Computed values

Zr3NiCu2Al3 (space group P-62m), (10-10) slab, t_film = 11.2 Å
functional: BEEF-vdW
remark: doubtful: it includes the strain energy of another functional's geometry
surface energy: 2.03 J m⁻²

Hf6MnZn5 (space group Immm), (001) surface, 13.7 Å film
functional: vdW-DF-cx
WF: 3.88 eV

HfTa2WSi2 (space group Fmm2), aluminum-on-silicon substitution (AlSi), 1-in-12 replacement
functional: rMS-RPBEl
remark: doubtful: it includes the strain energy of another functional's geometry
substitution energy: 1.13 eV

InMnVF6 (space group P312), neutral fluorine vacancy (Vac_F), relative to the pure elements, supercell of 27 atoms
functional: PBEsol
ΔEf: 4.90 eV

Sc6AlSn (space group P4/mmm)
functional: LDA
DOS within ~0.4 eV of EF: 1.453 states/eV per atom

Ge2Si (space group Pmm2), Al substituting for Si (site 1 of 4), 1 in 16
functional: r²SCAN
substitution energy: 0.32 eV

HgPb2Br4 (space group C2/m), neutral bromine-on-mercury antisite (BrHg), relative to the pure elements, supercell of 35 atoms
functional: LDA
remark: doubtful: it includes the strain energy of another functional's geometry
ΔEf: -0.18 eV

Ge2SeTe (space group Pmc21), 2D sheet, number of layers: 3
functional: r2SCAN+rVV10
remark: doubtful: the cells may differ in a second way, such as a distortion that only some of them made, so their differences needn't come from the stated change
valence band maximum below the vacuum level: 4.07 eV

LiTiFePt (space group F-43m)
functional: r2SCAN+rVV10
remark: doubtful
theoretical bandgap energy: 0.00 eV

CrSi2 (space group Fddd), neutral silicon-on-chromium antisite (SiCr), 36 atoms per supercell
functional: PBEsol
theoretical highest occupied to lowest unoccupied eigenvalue gap: 0.000 eV

Sr2HfZrO6 (space group P4/m)
functional: HSE06
remark: doubtful: it includes the strain energy of another functional's geometry
SrZrO3–SrHfO3 mixing energy (Pmc21 endmembers as reference): 0.747 meV/atom

stannite-type Cu2CdSnTe4, tantalum-on-cadmium substitution (TaCd), 1-in-4 replacement
functional: PBEsol
remark: doubtful
substitution energy: 1.80 eV